formula & functional & E$_{form}$ [eV atom⁻¹] & experiment \\
\hline
α-ThSi2-type calcium disilicide & DFT-LDA & -0.49 & CaSi2 (C12, R-3m): formation enthalpy = -151 kJ/mol (298 K) \\